Calculated properties

formula	space group	case	theory	remark	result
cubic La2O3	-	tungsten interstitial defect, at the chemical-potential limit giving the lowest formation energy, Δμ(W) = 0 eV (elemental reference)	r²SCAN with HSE06 band edges	a lower state may be missing; an unsure finite-size correction; not checked against measurements	formation energy in the +6 charge state with the Fermi level at the valence band maximum -11.36 eV; formation energy in the +5 charge state with the Fermi level at the valence band maximum -9.43 eV; formation energy in the +4 charge state with the Fermi level at the valence band maximum -7.17 eV
cubic MgZn7Se8	F-43m, cubic	zinc-site gallium, ordered alloy, 24g, 4 Se first neighbours averaging 2.46 Å, optimal growth conditions for this defect, elemental-referenced chemical potentials 0 eV for Ga and -0.32 eV for Zn	r²SCAN with HSE06 band edges	not checked against measurements	formation energy in the +1 charge state with the Fermi level at the valence band maximum -1.21 eV; formation energy in the -1 charge state with the Fermi level at the valence band maximum 3.79 eV; energy of defect formation with the Fermi level at the gap centre 0.04 eV
Al2SbAs	P-4m2	Cu on Al's site, an ordered alloy, in the growth that favours it most, with chemical potentials relative to the elements of -0.11 eV for Cu and -0.48 eV for Al	r²SCAN+rVV10 with HSE06 band edges	not checked against measurements	formation energy in the -2 charge state with the Fermi level at the valence band maximum 3.29 eV
cubic Al8SbAs7	F-43m, cubic	antimony-site silicon, ordered alloy, at the chemical-potential limit that minimizes the defect formation energy, μ_Si = 0 eV and μ_Sb = -0.54 eV referenced to the elements	r²SCAN with HSE06 band edges	not checked against measurements	formation energy in the 0 charge state with the Fermi level at the valence band maximum 1.15 eV; formation energy in the -1 charge state with the Fermi level at the valence band maximum 1.32 eV; energy of defect formation with the Fermi level at the gap centre 0.50 eV
monoclinic ScAl7N8	Cm, monoclinic	molybdenum interstitial defect, ordered alloy, chemical potentials referenced to the elemental phases	HSE	a lower state may be missing; a hybrid suits this metal reservoir poorly; not checked against measurements	formation energy in the -3 charge state with the Fermi level at the valence band maximum 23.69 eV
rhombohedral BaTiO3	R3m	Mn on Ti's site, in the growth that favours it most, with chemical potentials relative to the elements of -0.92 eV for Mn and -4.63 eV for Ti	r²SCAN with HSE06 band edges	not converged with the cell's size; not checked against measurements	formation energy in the +3 charge state with the Fermi level at the valence band maximum -1.42 eV
monoclinic WO3	P2_1/c, monoclinic	oxygen-site nitrogen, occupying the 4e lattice site, which has 2 tungsten nearest neighbours at 1.97 Å on average, grown to best favour this defect, with nitrogen and oxygen chemical potentials of -1.03 eV and -2.3 eV measured from their elemental values	r²SCAN with HSE06 band edges + a polaron self-interaction correction	not checked against measurements	formation energy in the +4 charge state with the Fermi level at the valence band maximum -4.62 eV; energy of defect formation with the Fermi level at the gap centre 1.59 eV
ceria (CeO2)	Fm-3m	Pt on Ce's site, in the growth that favours it most, with chemical potentials relative to the elements of 0 eV for Pt and -8.97 eV for Ce	r²SCAN with HSE06 band edges	not checked against measurements	formation energy in the -1 charge state with the Fermi level at the valence band maximum 5.04 eV; formation energy in the -2 charge state with the Fermi level at the valence band maximum 6.71 eV; energy of defect formation with the Fermi level at the gap centre 2.60 eV
cubic SrTiO3	Pm-3m	interstitial Ar, with the pure elements as reservoirs	HSE	a lower state may be missing; the guest may have taken a host atom's site; not checked against measurements	formation energy in the 0 charge state with the Fermi level at the valence band maximum 7.22 eV
monoclinic Al7BN8	Cm, monoclinic	aluminum-site carbon, ordered alloy, 4b site with 4 N nearest neighbors at an average distance of 1.90 Å, under the growth conditions most favorable for the defect, Δμ_C = 0 eV and Δμ_Al = -2.23 eV relative to the elemental phases	r²SCAN with HSE06 band edges	the host itself is unstable; the chemical potentials are unsure; an unsure finite-size correction; not checked against measurements	formation energy in the -3 charge state with the Fermi level at the valence band maximum 16.78 eV; formation energy in the -4 charge state with the Fermi level at the valence band maximum 22.10 eV; formation energy in the -5 charge state with the Fermi level at the valence band maximum 27.45 eV
zircon (ZrSiO4)	-	cobalt interstitial defect, at the chemical-potential limit giving the lowest formation energy, Δμ(Co) = 0 eV (elemental reference)	r²SCAN with HSE06 band edges	a lower state may be missing; an unsure finite-size correction; not checked against measurements	formation energy in the +3 charge state with the Fermi level at the valence band maximum -5.07 eV
tetragonal PbTiO3	P4mm, tetragonal	oxygen-site carbon, Wyckoff position 2c, 2-fold coordinated by Ti, mean distance 1.97 Å, elemental reservoirs	HSE	an unsure finite-size correction; not checked against measurements	formation energy in the +6 charge state with the Fermi level at the valence band maximum -2.93 eV
tetragonal InAlP2	P-4m2, tetragonal	indium-site lead, growth conditions chosen to minimise the dopant's formation energy, chemical potentials of -0.04 eV (Pb) and -0.7 eV (In) referenced to the elements	r²SCAN with HSE06 band edges	not checked against measurements	formation energy in the +1 charge state with the Fermi level at the valence band maximum -0.22 eV; formation energy in the 0 charge state with the Fermi level at the valence band maximum 1.21 eV; formation energy in the -1 charge state with the Fermi level at the valence band maximum 3.06 eV; energy of defect formation with the Fermi level at the gap centre 0.91 eV
cubic Mg3CdTe4	P-43m, cubic	tellurium-site arsenic, ordered alloy, at the chemical-potential limit that minimizes the defect formation energy, μ_As = -0.09 eV and μ_Te = -0.81 eV referenced to the elements	r²SCAN+rVV10 with HSE06 band edges	not checked against measurements	formation energy in the +3 charge state with the Fermi level at the valence band maximum 1.26 eV; formation energy in the +2 charge state with the Fermi level at the valence band maximum 1.16 eV; formation energy in the +1 charge state with the Fermi level at the valence band maximum 1.06 eV; formation energy in the -1 charge state with the Fermi level at the valence band maximum 2.09 eV; energy of defect formation with the Fermi level at the gap centre 0.71 eV
cubic BN	F-43m, cubic	boron-site palladium, growth conditions chosen to minimise the dopant's formation energy, chemical potentials of 0 eV (Pd) and -1.6 eV (B) referenced to the elements	r²SCAN with HSE06 band edges	not converged with the cell's size; not checked against measurements	formation energy in the +1 charge state with the Fermi level at the valence band maximum 8.77 eV; formation energy in the 0 charge state with the Fermi level at the valence band maximum 10.39 eV; formation energy in the -1 charge state with the Fermi level at the valence band maximum 13.93 eV; formation energy in the -2 charge state with the Fermi level at the valence band maximum 18.66 eV; energy of defect formation with the Fermi level at the gap centre 10.39 eV
rhombohedral Bi2Se3	R-3m	I on Se's site, on the 6c site with 3 Bi neighbours at a mean 2.85 Å, in the growth that favours it most, with chemical potentials relative to the elements of -1.06 eV for I and -0.73 eV for Se	r²SCAN+rVV10 with HSE06 band edges + a hydrogenic model with r²SCAN's band mass	not checked against measurements	formation energy in the 0 charge state with the Fermi level at the valence band maximum 0.70 eV
cubic Zn4SeS3	P-43m, cubic	manganese interstitial defect, ordered alloy, under the most favorable growth conditions for the defect, Δμ_Mn = -0.45 eV relative to the elemental phase	r²SCAN with HSE06 band edges	a lower state may be missing; the defect may not keep this charge in a larger cell; not checked against measurements	formation energy in the -2 charge state with the Fermi level at the valence band maximum 10.35 eV
orthorhombic GeSe	-	hydrogen interstitial defect, chemical potentials referenced to the elemental phases	HSE	not checked against measurements	formation energy in the +1 charge state with the Fermi level at the valence band maximum -0.07 eV
monoclinic GaAl7N8	Cm, monoclinic	gallium-site phosphorus, ordered alloy, at the chemical-potential limit that minimizes the defect formation energy, μ_P = -0.78 eV and μ_Ga = -0.27 eV referenced to the elements	r²SCAN with HSE06 band edges	not checked against measurements	formation energy in the -1 charge state with the Fermi level at the valence band maximum 9.43 eV; formation energy in the -2 charge state with the Fermi level at the valence band maximum 14.08 eV
rhombohedral Sb2Te3	-	antimony-site tin, chemical potentials referenced to the elemental phases	HSE	an unsure finite-size correction; not checked against measurements	formation energy in the -1 charge state with the Fermi level at the valence band maximum -0.21 eV
sphalerite-type CdTe	-	cadmium-site phosphorus, growth conditions chosen to minimise the dopant's formation energy, chemical potentials of 0 eV (P) and -1.03 eV (Cd) referenced to the elements	r²SCAN+rVV10 with HSE06 band edges + a polaron self-interaction correction	not checked against measurements	formation energy in the 0 charge state with the Fermi level at the valence band maximum 2.12 eV
tetragonal MgZnSe2	P-4m2, tetragonal	zinc-site niobium, ordered alloy, at the chemical-potential limit that minimizes the defect formation energy, μ_Nb = -0.41 eV and μ_Zn = -0.16 eV referenced to the elements	r²SCAN+rVV10 with HSE06 band edges	an unsure finite-size correction; not checked against measurements	formation energy in the +3 charge state with the Fermi level at the valence band maximum -0.75 eV
cubic Ga3AlP4	P-43m, cubic	aluminum-site rhenium, ordered alloy, at the chemical-potential limit that minimizes the defect formation energy, μ_Re = -0.13 eV and μ_Al = -0.83 eV referenced to the elements	r²SCAN with HSE06 band edges	not checked against measurements	formation energy in the +2 charge state with the Fermi level at the valence band maximum 1.50 eV; formation energy in the +1 charge state with the Fermi level at the valence band maximum 1.65 eV; formation energy in the 0 charge state with the Fermi level at the valence band maximum 2.20 eV; formation energy in the -1 charge state with the Fermi level at the valence band maximum 4.09 eV; formation energy in the -2 charge state with the Fermi level at the valence band maximum 6.48 eV; formation energy in the -3 charge state with the Fermi level at the valence band maximum 9.28 eV
monoclinic BiSbTe3	P2/m, monoclinic	antimony-site calcium, ordered alloy, at the chemical-potential limit that minimizes the defect formation energy, μ_Ca = -3.83 eV and μ_Sb = -0.33 eV referenced to the elements	r²SCAN+rVV10 with HSE06 band edges	an unsure finite-size correction; not checked against measurements	formation energy in the -1 charge state with the Fermi level at the valence band maximum 0.54 eV; energy of defect formation with the Fermi level at the gap centre 0.24 eV